a free-standing (010) film of 6 cation layers cut from polar orthorhombic (Pca21) Hf0.5Zr0.5O2, polar axis c, Hf and Zr in alternate planes, at +1.5% biaxial strain, bare; r2SCAN+rVV10 (remark: not checked against measurements; it may have no barrier to the lower form; only metastable); E_rel with respect to the lowest minimum located for this film 46 meV per cation